Calculated properties

DFT (PBEsol) predicts that HfGe2Si3N8 (space group #5) has a volume of 11 A^3/atom.

DFT (PBE) predicts that Ca5Ni2Sb (space group I4/mcm) has a net magnetic moment μ of 0.0 μB/atom.

GFN1-xTB (tight binding) gives GeSi3 (space group #8) (+1% uniaxial strain along [001]) (remark: doubtful: the gap is so narrow that the bands may be inverted) an average electron effective mass of 0.34 m0.

DFT (PBE) predicts that Sc3YAlN5 (space group #160) has a minimum optical phonon frequency ω_min at the Γ point (imaginary modes negative) of 109.2 cm^-1.